First-principles data

According to PBEsol, a (111)-oriented film of CmPd₃ (about 7 Å thick, with Zr for the outermost Cm) has a magnetization M of 0.58 Bohr magnetons per atom.
According to r2SCAN, tetragonal Cr₂W₃MoNb₂N₄ (No. 107) has a magnetization M of 0.32 Bohr magnetons per atom.
At the BLYP level, HfMnAu4 (P4/mmm) shows a magnetization M of 0.66 Bohr magnetons per atom.
At the HSE06 level, monoclinic GaFe₅(100) surface (No. 12) (13.8 Å film) shows a magnetization M of 2.37 Bohr magnetons per atom.
According to PBEsol, cubic Co₁₆Ir₄Al₃Ti (No. 215) has a magnetization M of 1.08 Bohr magnetons per atom.
At the r2SCAN+SOC level, tetragonal NpOSe (No. 129) shows a magnetization M of 0.96 Bohr magnetons per atom.
At the PBEsol level, orthorhombic RhSr₂BaO₅(100) surface (No. 71) (7.6 Å film) shows a magnetization M of 0.11 Bohr magnetons per atom.
At the HSE06 level, tetragonal Fe₂MnScC (No. 123) shows a magnetization M of 1.50 Bohr magnetons per atom.